Calculated properties

diamond cubic silicon, substitutional selenium adjacent to substitutional antimony, charge 0, spin 1/2, about C3v symmetry, nucleus: Si with 4 Si at 2.36 Å, 3.67 Å from the atom with the most spin, mean of 6 alike / DFT-HSE06 (remark: probably depends on the cell's size; the isotropic part lacks core polarization) / principal ²⁹Si hyperfine value (smallest in size) -12.8 MHz / principal ²⁹Si hyperfine value (middle in size) -13.7 MHz / principal ²⁹Si hyperfine value (largest in size) -15.2 MHz